{"compound": "Ni3In2", "space_group": "R-3m", "method": "r²SCAN", "volume [Å³ per atom]": 15.1}